DFT results

| Formula | System | Functional | Remark | Peak cross-section of the O K-edge absorption (1st of 3 peaks) [Mb] | Peak cross-section of the O K-edge absorption (2nd of 3 peaks) [Mb] | Peak cross-section of the O K-edge absorption (3rd of 3 peaks) [Mb] |
|---|---|---|---|---|---|---|
| amorphous InGaZnO4 | O atom (neighbours Ga at 1.85 Å (which has 4 O), Zn at 1.87 Å (3 O), In at 2.27 Å (6 O), In at 2.39 Å (6 O); 3.02 Å from the defect) at an O vacancy (charge 0; the missing O was bonded to 2 Ga and 1 Zn; nearest metals Ga at 1.6 Å, Ga at 1.6 Å, Zn at 2.0 Å, Zn at 3.8 Å and In at 3.8 Å), 1 eV broadening, energy scale calibrated to ZnO's measured peak | LAK with a full core hole on r2SCAN geometries | not checked against measurements; a learned potential made the glass | 0.95 | 0.84 | 0.38 |